Computed values

- an O vacancy near the interface of SiO2 on the polar faces of 4H-SiC (model 4), 3.3 Å into the amorphous SiO2 from interface 1, the Si face, (0001), of 4H-SiC against SiO2, total charge 0, reaction: Si-Si + a free H atom → Si• + H-Si, or a bridge of H: r²SCAN (remark: one path at one site in one model; may include a change elsewhere in the stack; not checked against measurements) energy of the initial state relative to the neutral site alone and a free H atom -0.08 eV, energy of the final state relative to the neutral site alone and a free H atom -2.28 eV